polar orthorhombic ZrO2 (space group 29) with cation-site Ho at 6.25% and compensating O vacancies on 1.56% of the O sublattice, stress-free, one quasi-random Zr30Ho2O63 cell, uniform polarization reversal with oxygen crossing the cation planes, through Pbcm; r2SCAN (remark: not checked against measurements); switching barrier: 144.1 meV per formula unit; energy of the reversed state relative to the start, with the dopants left in place: 2.6 meV per formula unit; spontaneous polarization (half the charge switched along c): 67.7 μC/cm²
the second transition state in the aqueous cleavage of the Ge-Ge bond of GeH2(GeH3)-GeH3 (a cluster model of germanium) by HF2⁻, no further explicit waters, etchant at 1 mol/L, direct path with no adduct; at this point: H transfer; ωB97M-V/SMD//B3LYP-D4; Ge-Ge Wiberg bond order (bond to the leaving group): 0.03; intrinsic atomic orbital charge on the central Ge: 0.73 e; intrinsic atomic orbital charge on the leaving Ge: -0.04 e
substrate-free film of 10 cation planes cut parallel to (110) from a halite-type GaN crystal (Fm-3m), 2×2 cell, with 3 H2O taken up on each face per 50 Å² cell; r2SCAN+rVV10 (remark: not checked against measurements; the film's outer layers changed phase); excess energy per surface area (mean of both faces, relative to the crystal and free H2O at 0 K): -1.237 J/m²; energy relative to the bulk wurtzite (P63mc) phase and free H2O at 0 K: 673.5 meV per cation
unsupported (100) nanosheet comprising 6 cationic layers of orthorhombic Pca21-Hf0.5Zr0.5O2, polar axis c, Hf and Zr in alternate planes, with 1 × (O replaced by 2 Cl) on each face per 26 Å² cell; r2SCAN+rVV10 (remark: not checked against measurements); mean bond length of O bound to 4 cations (at the polarization's negative face): 2.20 Å; mean Bader charge of O bound to 4 cations (at the polarization's negative face): -1.35 e
wurtzite AlN (P63mc), Ti on Al's site, net spin 1 μB at charge 0 and 2 μB at charge -1; HSE06; transition level above valence band (0/-1): 4.93 eV; transition level below conduction band (0/-1): 0.66 eV
an O vacancy with 2 N in place of 2 O beside it near the interface of amorphous Al2O3 on amorphous In3GaZn2O8, 0.4 Å into the amorphous In3GaZn2O8 from interface 1; r2SCAN (remark: one site in one model; shallow levels aren't counted; involves a charge at which two N have bonded as N2 or its anion; includes a wider rearrangement of the stack); stable charge with the Fermi level at the VBM of amorphous In3GaZn2O8: 6 e
cubic CdMg3Te4 (P-43m), Ru substituting for Mg, an ordered alloy; r2SCAN+rVV10 with HSE06 band edges; zero phonon line (hole capture at charge -1): 1.80 eV; relaxation energy (hole capture at charge -1): 0.16 eV; emission width at 300 K (hole capture at charge -1): 0.21 eV
a-In–Ga–Zn–O with cation ratio In:Ga:Zn = 1:4:1, 12 In atoms, defect-free, quenched sample 5; LAK on r2SCAN geometries (remark: such values missed their lab check, which had only other elements; a learned potential made the glass); mean size of the quadrupole coupling C_Q of ¹¹⁵In (over all): 224 MHz; mean size of the quadrupole coupling C_Q of ¹¹⁵In (over the 7 bonded to 5 O): 251 MHz; mean size of the quadrupole coupling C_Q of ¹¹⁵In (over the 4 bonded to 6 O): 186 MHz
gaseous Sc(OH), name: hydroxoscandium; binary-encounter-Bethe (BEB) theory on G0W0 levels//ωB97X-D3(BJ) (remark: not checked against measurements; spin-contaminated); peak total electron-impact ionization cross section: 7.40 Å²; electron energy at the peak of the ionization cross section: 60 eV
hexagonal boron nitride, pair made of a B antisite on the N site and Al substituting for B, at the measured lattice, charge -1, spin 1/2, about Cs symmetry, nucleus: N with 3 B at 1.46 to 1.59 Å and 1 Al at 2.05 Å, 2.86 Å from the atom with the most spin; r2SCAN on HSE06 geometries; quadrupole coupling eQVzz/h of ¹⁴N: -0.49 MHz; net spin on the atom (in its Voronoi cell): 0.004 electrons
N-on-O substitutional defect near the amorphous HfO2/amorphous In3GaZn2O8 heterointerface, 0.5 Å into the amorphous HfO2 from interface 1, at a site bonded to 2 Hf + 1 In + 1 Zn; HSE06 (remark: one site in one model; a metastable level; includes a wider rearrangement of the stack; this method missed its lab check); transition level above valence band of amorphous In3GaZn2O8 (+1/0): 1.81 eV; transition level below conduction band of amorphous In3GaZn2O8 (+1/0): 0.45 eV; transition level above valence band of amorphous HfO2 (+1/0): 2.23 eV; transition level below conduction band of amorphous HfO2 (+1/0): 3.33 eV
CF4 on an initially clean (110) surface of InP, coverage 0.68 per nm², intact; RPBE-D3//r2SCAN+rVV10 (remark: the same calculation in r2SCAN+rVV10 missed its lab check); adsorption energy (negative if bound): -0.10 eV
atomically adsorbed oxygen on the Si termination of tetragonal WSi2(112) after preadsorption of 14.5 Si atoms per nm², 1.24 nm² cell; rev-vdW-DF2 (remark: the surface itself rearranges; the layer rearranges into a lower form than its reference; an adsorbed state may be short-lived; the search may have missed a lower arrangement of the layer); net Bader charge on the adsorbate: -1.62 e; work function change on adsorption: 0.10 eV; highest harmonic wavenumber of the adsorbate: 667 cm-1
amorphous oxide of Ga and Zn in the atomic ratio 1:2, O atom (bonded to 1 Ga and 2 Zn; 3.04 Å from the defect) at interstitial H (charge -1; as a hydroxyl; nearest metals Zn at 2.4 Å, Zn at 2.4 Å, Zn at 2.4 Å, Zn at 2.7 Å and Ga at 2.9 Å); LAK on r2SCAN geometries (remark: such values missed their lab check; a learned potential made the glass; it may ionize in a larger cell; metals trap two of the electrons, and in HSE06 such forms are almost never as stable as charge +1; includes a lasting rearrangement of the glass); quadrupole coupling C_Q of ¹⁷O: 5.03 MHz
Si2N2O (Cmc21), F on O's site next to F on O's site, charge -1, spin 1/2, about Cs symmetry, nucleus: Si with 3 N at 1.74 to 1.77 Å, 2.94 Å from the atom with the most spin, mean of 2 alike; HSE06 (remark: this charge is never the stable one); net spin on the atom (in its Voronoi cell): 0.025 electrons; net s spin on the atom (in its PAW sphere): 0.001 electrons; net p spin on the atom (in its PAW sphere): 0.001 electrons; net d spin on the atom (in its PAW sphere): 0.002 electrons
cubic tungsten (Im-3m), randomly distributed substitutional F on W sites, 3.0 per 100 lattice sites; PBEsol (remark: many defects may have changed form on relaxing); typical distance from F to the nearest F: 5.56 Å; typical distance from F to the nearest W: 2.21 Å; typical distance from W to the nearest W: 2.70 Å
amorphous InGaZnO4, O atom (bonded to 2 In and 2 Ga; 2.76 Å from the defect) at an O vacancy holding one H (charge -1; as H on metal; the missing O was bonded to 3 In and 1 Zn; nearest metals In at 2.1 Å, In at 2.1 Å, In at 2.4 Å, Zn at 2.4 Å and Zn at 3.0 Å); HSE06 on r2SCAN geometries (remark: such values missed their lab check; a learned potential made the glass; it may ionize in a larger cell; metals trap two of the electrons, and in HSE06 such forms are almost never as stable as charge +1); quadrupole coupling C_Q of ¹⁷O: 3.28 MHz
hexagonal tantalum mononitride (P-6m2), freestanding (0001) thin film (t = 1.3 nm), 9 atomic layers, both faces Ta-terminated, with 6.7 F atoms/nm² adsorbed in an ordered layer on the top face, 300 K, current along [1-100]; RPBE on rescaled r2SCAN geometries (remark: not checked against measurements; a slightly lower magnetic state may exist; for the clean film: functionals differ widely on its moments); ratio to the clean film's ballistic conductance (along the same crystal direction): 0.610
silicon nitride, N recoil, β-Si3N4 structure, on a threefold axis, bonded to 3 Si, 182-atom cell at 0 K, kicked about 3° off [10-10], 6° from pointing at a bonded neighbour, on a line that passes 0.2 Å from the Si atom 1.7 Å ahead; r2SCAN molecular dynamics (remark: not checked against measurements); threshold displacement energy (for any lasting damage): 44.8 eV; threshold displacement energy (for a Frenkel pair, not necessarily of the struck atom): 44.8 eV
R-type MoGe2N4 bilayer with AbBcBbA BcCaCcB stacking, sites lettered from the bottom, anions in capitals; r2SCAN+rVV10; interlayer spacing between the facing atomic planes: 2.840 Å; interlayer shear mode of rigid layers: 18.0 cm-1; interlayer breathing mode of rigid layers: 30.0 cm-1
pristine CoSi2(111) terminated by a complete Si–Co–Si triple layer, I atom (bonded to Ti, and to Co and Si of the surface; one of 2 alike) of intact adsorbed TiI4, coverage 0.91 per nm²; r2SCAN+rVV10 (remark: partly dissociated, with a bond stretched by over 18%; at best metastable, as a reacted form is lower); bond length I-Ti: 3.11 Å; bond length I-Co (to the surface): 2.67 Å; bond length I-Si (to the surface): 2.74 Å; height above the adsorbate-free surface's top heavy atom: 2.1 Å
the reaction SiHCl3* → SiCl3* + H* on Ru/Si-terminated CsCl-type RuSi(110) precovered with 14.4 Si per nm², 0.97 nm² cell; RPBE//rev-vdW-DF2 (remark: the reactant is unbound in this method, so this means little); activation barrier from the adsorbed reactant: 1.00 eV
loss of CH3 from adsorbed Al(CH3)2Cl, giving Al(CH3)Cl* and CH3*, on Al-terminated RuAl(100) already carrying 6.5 CH3 per nm², 1.07 nm² cell; rev-vdW-DF2 (remark: this method missed its lab check on clean surfaces' barriers; the saddle has no imaginary mode on a rigid slab; the layer rearranges into a higher form than its reference, and a lower one may exist; it binds differently on the clean surface); energy of the transition state less that on the clean surface, both relative to the gas: 1.77 eV
InMe3 adsorbed on zinc-blende ZnS(110), with one H2S for each top Zn, a third of them split into SH and H, coverage 0.82 per nm², intact; RPBE-D3//r2SCAN+rVV10 (remark: not checked against measurements); adsorption energy (negative if bound): -0.69 eV